Simulation summary

r²SCAN gives Nb2FeNiSn2 [I-42d] a mean longitudinal polar phonon of 37 meV.

r²SCAN predicts that ScRu3C [Pm-3m] has an electron phonon coupling lambda of 0.22, a three lowest branches share of lambda of 25 %, a superconducting temperature of 0.00 K, a superconducting temperature anisotropic of 0.00 K, a Sommerfeld coefficient with phonon enhancement of 6.2 mJ/(K² mol of formula units) and a states of both spins at Fermi level of 0.43 per eV per atom.